DFT (r2SCAN) predicts that an H atom (neighbours Ga at 1.60 Å (which has 3 O), In at 2.33 Å (4 O); nearest O at 2.74 and 2.78 Å) at an O vacancy holding one H (charge 0; as H on metal; the missing O was bonded to 2 In and 1 Ga; nearest metals Ga at 1.8 Å, In at 2.3 Å, Zn at 2.9 Å, In at 3.0 Å and Ga at 3.1 Å) in InGaZnO4 (amorphous, low density, 4.75 g/cm³) (remark: a learned potential made the glass; this form is never the stable one in HSE06) has a l = 0 component of the spin population in the atom's PAW augmentation sphere of 0.002 electrons.

DFT (r2SCAN) gives an In atom (neighbours O at 2.04, 2.06, 2.08 and 2.08 Å; nearest metal Zn at 3.10 Å; 4.53 Å from the defect) at an O vacancy holding one H (charge 0; as H on metal; the missing O was bonded to 1 Ga and 2 Zn; nearest metals Ga at 1.9 Å, Zn at 2.0 Å, Zn at 2.3 Å, In at 2.8 Å and Zn at 3.5 Å) in amorphous 1:1:4 indium-gallium-zinc oxide (remark: a learned potential made the glass; it may ionize in a larger cell; this form is never the stable one in HSE06) a l = 0 component of the spin population in the atom's PAW augmentation sphere of 0.002 electrons, a p spin population ρp inside the atom's PAW sphere of -0.002 electrons and a local d spin magnetization in the PAW sphere of 0.000 electrons.